Calculated properties

## Mo<sub>2</sub>TiCN<sub>2</sub> (P-3m1, No. 164), in the TiNb<sub>2</sub>CN<sub>2</sub> lattice
vdW-DF-cx results
density of states within about 0.2 eV of the Fermi level: 0.537 states/eV per atom

## ZrTiTe4, sheet, -1.2% biaxial strain in its plane
LDA results
work function: 5.07 eV